Computed values

crystal  case  functional  remark  NQCC C_Q for ¹⁷O [MHz]  quadrupole asymmetry parameter η
amorphous InGaZnO4 (cooled at 3 K/ps)  O atom (bonded to 2 Ga and 2 Zn; 3.22 Å from the defect) at an O vacancy (charge +2; the missing O was bonded to 2 In, 1 Ga and 1 Zn; nearest metals In at 2.3 Å, Zn at 2.4 Å, In at 2.4 Å, Ga at 2.7 Å and Zn at 3.2 Å)  r²SCAN  such values missed their lab check; a learned potential made the glass  1.88  0.87